Computed values

Within LDA, Ta<sub>2</sub>NbSi<sub>6</sub> (space group C222) (at the lattice parameters of Ta<sub>2</sub>NbGe<sub>6</sub>) is found to have a DOS near E<sub>F</sub> (about ±0.2 eV) of 0.365 states/eV per atom.

Within r2SCAN+D3(BJ), NbMoS2Se2 (space group P-6m2) is found to have a DOS near E<sub>F</sub> (about ±0.2 eV) of 0.531 states/eV per atom.